First-principles data

| crystal | system | functional | remark | thermodynamic charge-state transition energy (+1/0) from the valence band top of In0.5Ga0.5As [eV] |
|---|---|---|---|---|
| an O vacancy with added N near the interface of Al2O3 on As-terminated In0.5Ga0.5As(001) | 1.0 Å into the amorphous Al2O3 from interface 1, the upper As-terminated (001) face of In0.5Ga0.5As against Al2O3 | HSE06 | one site in one model; a metastable level; this method missed its lab check | 0.04 |